tungsten disilicide (space group P6/mmm) by r2SCAN (remark: doubtful: it includes the strain energy of another functional's geometry) -> E − E(P6222) 656.7 meV/atom